First-principles data

bare RuAl(110), ordered monolayer of the carboxylic acid C12H25NO2 (R-COOH → RCOO* + ½ H2, R = 11-aminoundecyl); optB88-vdW on rev-vdW-DF2 geometries (remark: this kind of calculation missed its lab check; r2SCAN+rVV10's magnetism here may be an artefact); molecular areal density of lowest energy per molecule (candidates 3.19, 3.99 and 5.32): 5.32 molecules/nm²
regular Si atom (as a self-trapping site) near the interface of SiO2 on Si3N4, 5.4 Å into the amorphous Si3N4 from interface 1, at a site bonded to 4 N; r2SCAN (remark: one site in one model; the glass itself may hold the carrier; the carrier is trapped on other atoms nearby; the same calculation in HSE06 missed its lab check); Fermi level above the amorphous Si3N4 VBM at which charge states 0 and -1 have equal formation energy: 2.56 eV
Ni2Al3 intermetallic [#164], P(i) diffusion, at rest P takes a site of Al and pushes that atom out, in the fastest direction, within the (001) plane, under 1 bar of P2, as if the solution stayed dilute and no compound formed; r2SCAN+rVV10 + harmonic transition-state theory on rescaled r2SCAN geometries and vibrations (remark: not checked against measurements; one saddle of the network is mostly a move of host atoms, with an assumed prefactor; beyond the dilute limit, so only a formal value); log10 P (permeability in atoms/m/s, T = 100 °C): 8.1
indium arsenide (InAs) [#216], under a constant hydrostatic pressure of 4 GPa, in shear on (111) along [11-2], other stresses relaxed, stress and strain counted from the hydrostatic state; r2SCAN (remark: on a k-mesh that may miss the band edges); calculated band-gap energy under 38.5% shear deformation: 0.00 eV
SiO2 on a Si(001) substrate (model #3), Si dangling bond (backed by three Si, a centre of the Pb family) near the interface, 0.9 Å into the Si from interface 1, total charge 0, reaction: Si-H + NH3 → Si-NH2 + H2; HSE06 + transition-state theory with a kT/h prefactor (remark: one path at one site in one model; not checked against measurements); log10(k_f/s⁻¹) with zero-point energy correction at 125 °C: -2.5; log10(k_f/s⁻¹) with zero-point energy correction at 400 °C: 4.1; log10 of the reverse-reaction rate per second with zero-point vibrational energy correction, 125 °C: -1.5; log10 of the reverse-reaction rate per second with zero-point vibrational energy correction, 400 °C: 4.6
hydroxylated monoclinic-phase HfO2 (-111), OH site density 2.3 per nm² terminal plus 2.3 per nm² bridging, reaction O-H* + Fe(iPr-amd)2 → O-Fe(iPr-amd)* + HiPr-amd (first ligand exchange; iPr-amd = N,N'-diisopropylacetamidinato), 1.31 nm² cell; ωB97M-V//r2SCAN+rVV10 (remark: r2SCAN+rVV10 missed its lab check on barriers); maximum uphill energy along the full pathway through desorption, from any state to any later one: 1.58 eV
β-Si3N4(0001) with 6.0 NH2 and 6.0 NH per nm², band of the antisymmetric Si-N stretch of N bonded to Hf and two Si (one mode per cell) at the reacting site after the step N-H* + HfBr4 → N-HfBr3* + HBr, 1.5 nm² cell; PBEsol (remark: such values missed their lab check in r2SCAN+rVV10; the product may have lower forms); harmonic frequency ω: 1036 1/cm
O-site vacancy in amorphous quaternary In–Ga–Zn–O, In:Ga:Zn = 2:3:1, 174-atom sample no. 8; HSE06 (relaxed in HSE06) + transition-state theory with r2SCAN prefactors (remark: a learned potential made the glass; not checked against measurements; corrected for the glass's own relaxation); activation energy of diffusion for the defect in the +2 charge state, 100–400 °C: 1.05 eV; lg(D_0 / cm² s⁻¹), charge state +2, Arrhenius fit over 100–400 °C: -2.0
alpha-Al2O3 [#167], zirconium on the aluminum site adjacent to calcium on the aluminum site, charge +1, spin 1/2, about C1 symmetry, nucleus: Zr with 6 O at 2.01 to 2.09 Å, part of the defect, 5.37 Å from the atom with the most spin; PBEsol on HSE06 geometries; quadrupolar coupling constant of ⁹¹Zr: -26.6 MHz; net spin within the atom's Voronoi cell: 0.000 electrons
reaction HI* → H* + I* on Si-terminated tetragonal MoSi2(112) precovered with 6.5 I per nm², 1.24 nm² cell; harmonic transition-state theory on rev-vdW-DF2 (remark: this method missed its lab check on clean surfaces' barriers; the surface itself rearranges; the layer rearranges into a lower form than its reference; the layer rearranges into a higher form than its reference, and a lower one may exist; the layer has a lower arrangement that the search missed); log₁₀(k_−1/s⁻¹), reverse step, per site with θ = 1 for each reacting adsorbate, T = 300 °C: 7.4
vapor-phase ligand metathesis of InCl3 with Ga(CH3)3 giving In(CH3)Cl2 and Ga(CH3)2Cl; collision theory for hard spheres 5 Å across (remark: not checked against measurements; no saddle was found, and the real rate may be far lower); log10 of an upper bound on the high-pressure-limit rate coefficient in cm³ molecule⁻¹ s⁻¹ at 100 °C: -9.6; log10 of an upper bound on the high-pressure-limit rate coefficient in cm³ molecule⁻¹ s⁻¹ at 200 °C: -9.5; log10 of an upper bound on the high-pressure-limit rate coefficient in cm³ molecule⁻¹ s⁻¹ at 300 °C: -9.5; log10 of an upper bound on the high-pressure-limit rate coefficient in cm³ molecule⁻¹ s⁻¹ at 400 °C: -9.5
hexagonal La2O3(0001) hydroxylated to 10.0 OH groups/nm², surface O atom (bonded to 4 La; 3.4 Å below the adsorbate-free surface's top heavy atom) beside reacted ClF3 (split into ClF2 (on La) and F (on La)), coverage 0.83 per nm²; r2SCAN+rVV10 (remark: one of several forms of this termination; the surface is metastable, as it has a lower form; other products may be lower); minimum bond distance r_min(O–La): 2.41 Å; d_max(O–La): 2.84 Å